Calculated properties

Calculations on GaAs(001) contacted by LaGe with r2SCAN with HSE06 band edges (remark: this method failed its lab check) yield an n-SBH of 0.36 eV and a p-SBH of 0.86 eV.
Calculations on Fd-3m C(110) on P21/m ZrS3(001) with r2SCAN+rVV10 yield a shortest nearest-neighbor distance across the interface of 1.84 angstrom.